First-principles data

Formula; Symmetry; Case; Theory; Remark; Result
hexagonal La2O3; P-3m1; N on O's site next to Si on La's site, charge +3, spin 1/2, on the O site with 4 La at a mean 2.39 Å, about C1 symmetry, nucleus: N with 1 O at 1.36 Å, 1 Si at 1.82 Å and 2 La at 2.71 to 3.01 Å, part of the defect and with the most spin; HSE06 hybrid DFT; -; "¹⁴N A-tensor eigenvalue of smallest magnitude -3.93 MHz; nitrogen-14 hyperfine interaction tensor eigenvalue with the middle absolute value -5.86 MHz; principal ¹⁴N hyperfine coupling constant of largest magnitude 95.7 MHz; core polarisation term of the ¹⁴N isotropic HFCC -33.2 MHz"
bare Ir(111); -; "band of the antisymmetric C-H stretch of CH3 bonded to N (the highest in wavenumber of 3 such; one mode per cell) at the reacting site after the step Hf(NMe2)4 → Hf(NMe2)3* + NMe2*, 1.0 nm² cell"; rev-vdW-DF2; "not checked against measurements; the product may have lower forms"; infrared intensity I⊥ (per cell, field perpendicular to the surface plane) 0.3 km/mol
nitrogen adatom on molybdenum (211); -; -; r²SCAN+rVV10; "not checked against measurements; the slab's magnetism may be an artefact"; adsorption energy relative to the free atom (negative = bound) -6.430 eV
PtF5* → PtF4* + F* on Pt(111); -; -; harmonic transition-state theory on optB88-vdW//rev-vdW-DF2; the same calculation in rev-vdW-DF2 missed its lab check on barriers; "log10 of the rate constant of the forward reaction in s⁻¹ at 200 °C 7.6; log10 of the rate constant of the forward reaction in s⁻¹ at 300 °C 8.6; log10 of the rate constant of the forward reaction in s⁻¹ at 400 °C 9.2; log10(k_rev/s⁻¹) at 300 °C, per site at unit coverages 3.8"